Calculated properties

Task: estimate the SevenNet-0 (machine-learned potential) result for cubic titanium orthosilicate (TiSiO4) (F-43m) (input structure in space group F-43m).
Answer: formation energy -3.0 eV per atom

Q: What does DFT-PBE give for tetragonal Ni3RuSi8 (P4/mmm)?
A: The density of electronic states g(E) within roughly 0.4 eV on either side of the Fermi level is 0.261 states/eV per atom.

Q: What does GFN1-xTB (tight binding) give for monoclinic ordered MoS0.75SeTe0.25 (Cm) (remark: doubtful: it relaxed to a cell whose proportions differ from the given one's by over 8%)?
A: The volume per atom is 19 Å3/atom.

Task: estimate the B3LYP result for cubic ordered Sc0.75Al0.25N (P-43m) (uniaxial strain ε = -1.5% along [110]).
Answer: computed Eg^dir 4.095 eV